formula & space group & theory & result \\
\hline
Sc8Fe2Au & C2/m & DFT-r2SCAN & D(EF) 0.68 per eV per atom \\
BiNb2O6 & C2/m & DFT-r2SCAN & D(EF) 0.13 per eV per atom \\
SrLa4Cr5O15 & C2/m, #12 & r²SCAN+U & E_form -3.06 eV per atom \\
CuRe2O8·4H2O & P-1, #2 & r²SCAN+rVV10 & hole effective mass mh* at 17° to the [111] axis 12 m0; hole effective mass mh* at 10° to the [10−1] axis 47 m0 \\